DFT results

* orthorhombic Ni-Pd-Au-Zn compound NiPdAuZn in No. 47: DFT (r2SCAN) (remark: doubtful: the cell and its end members may not have kept one structure) enthalpy of mixing ΔH_mix from the P4/mmm end members Ni2AuZn and Pd2AuZn 7.619 meV per atom
* orthorhombic Ni-Pd-Au-Zn compound Ni3PdAu2Zn2 in No. 69: DFT (PBEsol) (remark: doubtful: the cell and its end members may not have kept one structure) enthalpy of mixing ΔH_mix from the P4/mmm end members Ni2AuZn and Pd2AuZn 19.52 meV per atom